FrRbK2Br3Cl (Pm) by PET-MAD-S 1.6 (machine-learned potential) → formation energy -2.08 eV/atom
(100) OsCoSr<sub>2</sub>O<sub>6</sub> surface (I4/m), slab thickness = 11.0 Å by r2SCAN meta-GGA (remark: doubtful: the run may have ended in a false, metastable or unconverged electronic or spin state) → electron affinity 4.54 eV